Simulation summary

1. Os [P6_3/mmc], shear plane (0001), shear direction [2-1-10], remaining stresses zero: DFT (r2SCAN) (remark: past the first instability in r2SCAN) stiffness of the softest long-wavelength acoustic wave (at 10.5% shear strain) 133.0 GPa, stiffness of the softest long-wavelength acoustic wave (at 14% shear strain) 36.1 GPa
2. ZrSi2 (zirconium silicide) [Cmcm], C49 structure, axes c < a < b, in shear on (100) along [001], other stresses relaxed: DFT (r2SCAN) (remark: past the first instability in r2SCAN) stiffness of the softest long-wavelength acoustic wave (at 14% shear strain) 41.5 GPa, stiffness of the softest long-wavelength acoustic wave (at 21% shear strain) 13.6 GPa